Computed values

La6Co2Zn in Immm; r²SCAN; average volume per atom: 27.9 Å^3/atom
MgPd8In2 in C2/m; r²SCAN; average volume per atom: 15.9 Å^3/atom
Sn₃Bi₄ in #215; r2SCAN+rVV10; average volume per atom: 37.1 Å^3/atom
Ce₂ReN₃ in #71; r²SCAN; average volume per atom: 14.1 Å^3/atom